Simulation summary

| Formula | Space group | System | Functional | Theoretical energy band gap [eV] |
|---|---|---|---|---|
| orthorhombic uranium borocarbide | Cmcm | +0.8% biaxial strain in the (001) plane | DFT-HSE06 | 0.00 |
| cubic VTaMoIr | F-43m | - | DFT-HSE06 | 0.00 |
| cubic V2CrFe | Fm-3m | +4.5% shear strain between [110] and [001] | DFT-HSE06 | 0.00 |
| hexagonal TiMoPbC | P63mc | - | DFT-HSE06 | 0.00 |